Formula; Symmetry; Method; Remark; Result
SrCaBi₂B₂S₈; Cm, no. 8; HLE17; doubtful; hole conductivity effective mass (directional harmonic mean) 0.872 m₀
ordered ZnSe₀.₆₂₅Te₀.₃₇₅; P3m1, no. 156; r²SCAN; -; hole conductivity effective mass (directional harmonic mean) 0.338 m₀
MgGeO3; Pmma; HLE16; doubtful; hole conductivity effective mass (directional harmonic mean) 3.283 m₀
InAl₂P₂Sb; I4̄m2, no. 119; GGA-PBEsol; -; "hole conductivity effective mass (directional harmonic mean) 0.207 m₀; G_Hill 34.81 GPa; E_Hill 89.07 GPa; second-order elastic constant C11 121.8 GPa; second-order elastic constant C12 28.96 GPa"
SnHf₂SiO₈; Immm, no. 71; TM; -; hole conductivity effective mass (directional harmonic mean) 1.587 m₀
AlNbO₄; P2₁2₁2, no. 18; MS1; -; hole conductivity effective mass (directional harmonic mean) 1.594 m₀
ordered SnS₀.₂₅Se₁.₇₅; P3m1, no. 156; BEEF-vdW; -; hole conductivity effective mass (directional harmonic mean) 0.605 m₀
NaMgCuF6; P312; vdW-DF-C09; doubtful; hole conductivity effective mass (directional harmonic mean) 6.494 m₀